Calculated properties

[MS1] TiNiAl2 (space group #123), (110)-oriented surface, d_slab = 10.0 Å: work function Φ = 4.40 eV
[HSE06 hybrid DFT] fluorite-type AuIn2, (311)-oriented surface, d_slab = 5.9 Å: work function Φ = 4.15 eV
[r2SCAN meta-GGA] RuNi2Al3 (space group #123), (101)-oriented surface, d_slab = 8.4 Å: work function Φ = 4.46 eV
[GGA-PBEsol] SrCuGa2Al (space group #119), (100)-oriented surface, d_slab = 6.3 Å: work function Φ = 3.55 eV
[HSE06 hybrid DFT] La4RuAu (space group #15), (001)-oriented surface, d_slab = 12.2 Å: work function Φ = 2.57 eV
[r2SCAN meta-GGA] ScAg2Zn (space group #99), (110)-oriented surface, d_slab = 7.0 Å: work function Φ = 3.83 eV
[DFT-LDA] Ir3Ni (space group #139), (100)-oriented surface, d_slab = 3.7 Å: work function Φ = 5.49 eV
[r2SCAN meta-GGA] CrGeO4 (space group #109), (110)-oriented surface, d_slab = 8.8 Å: work function Φ = 7.07 eV
[MS-PBEl] L12 TiRh3, (111)-oriented surface, d_slab = 6.6 Å: work function Φ = 4.73 eV
[r2SCAN meta-GGA] CePtSi (space group #109), (100)-oriented surface, d_slab = 10.2 Å: work function Φ = 3.58 eV
[GGA-PBEsol] HfNbSn (space group #139), (001)-oriented surface, d_slab = 15.2 Å: work function Φ = 3.81 eV
[r2SCAN meta-GGA] Ca3IrAl3Si2 (space group P-62m), (10-10) surface, 11.8 Å film: work function Φ = 2.91 eV
[mBEEF] ScCrAs2 (space group R-3m), (11-20) surface, 3.8 Å film: work function Φ = 4.54 eV
[GGA-PBEsol] Ti2Ge, thin (10-10)-oriented layer, ca. 12 Å thick, outermost titanium exchanged for nickel: work function Φ = 5.07 eV
[HISS] La3Zn2 (space group I4/mmm), (101) surface, 3.7 Å film: work function Φ = 2.77 eV
[HSE12] CrCoP (space group #62), (010)-oriented surface, d_slab = 3.5 Å (remark: doubtful): work function Φ = 4.63 eV